DFT results

GGA-PBEsol gives TiCoCu2 [P4mm] (at 4.5 GPa) a change in volume of -2.416 %.
GGA-PBE gives LaNi2BiSi [I4mm] (on the lattice of LaNi2SnSi) a density of states within about 0.2 eV of the Fermi level of 0.540 states/eV per atom.
GGA-PBE gives NaInGeS4 [P6_3] (at 2 GPa) (remark: doubtful) a hole mass (harmonic mean over directions) of 1.577 m_e.
optB88-vdW predicts that RuCo2Ni [P4/mmm] has a net moment of 0.91 μB/atom.
LAK gives Fe2PtNi [Cmmm] a density of states within about 0.2 eV of the Fermi level of 0.587 states/eV per atom, a mean Fermi velocity of 4.863 10⁵ m/s, a spin polarisation near the Fermi level of -58.64 % and a largest spin moment on one atom of 3.169 μB.
rVV10 predicts that L1₂-ordered Pt3Ag has a density of states within about 0.2 eV of the Fermi level of 0.983 states/eV per atom.
r²SCAN gives ZrW3N4 [C2/m] (remark: doubtful: it includes the strain energy of another functional's geometry) an energy of formation of -0.40 eV/atom.
r²SCAN predicts that MgMnGe2O6 [C2/c] has a largest spin moment on one atom of 4.540 μB.